Simulation summary

In$_2$O$_3$ in the amorphous phase, O atom (neighbours In at 2.06 Å (which has 6 O), In at 2.06 Å (6 O), In at 2.10 Å (6 O)), non-defective cell, melt-quench realization 3 | HSE06 ΔSCF on r2SCAN geometries (remark: not checked against measurements; a learned potential made the glass) | core-level O 1s binding-energy shift (relative to its element's mean in the defect-free film) -0.54 eV
bare Cu(111), reaction Hf(NMe2)4 → C8H23HfN4* + H* (by C-H scission; Hf(NMe2)4 = tetrakis(dimethylamido)hafnium) at a full inhibitor layer of diethyl sulfide (bound by Et2S → C4H9S* + ½ H2; 2.7 per nm²), less one molecule per cell,, 1.48 nm² cell | rev-vdW-DF2//r2SCAN+rVV10 (remark: not checked against measurements) | transition-state energy (relative to the separated reactants) 0.30 eV | activation barrier (from the adsorbed state) 1.15 eV | reaction energy (from the separated reactants to the adsorbed products) -0.14 eV
bare Mo(110), reaction Mo(CO)6 → Mo(CO)5* + CO* at a full inhibitor layer of trimethoxy(propyl)silane (bound by Si(nPr)(OMe)3 → SiC5H13O2* + CH2O* + ½ H2; 2.0 per nm²), less one molecule per cell,, 1.54 nm² cell | rev-vdW-DF2//r2SCAN+rVV10 (remark: not checked against measurements; the inhibitors move aside, over an unknown barrier) | reaction energy (from the separated reactants to the adsorbed products) -5.33 eV
isolated system of one neutral manganese atom and one neutral palladium atom, lowest electronic state found, unrestricted calculation | scalar-relativistic LDA (remark: unlike r2SCAN's) | net number of unpaired spins (1.4 Å apart) 1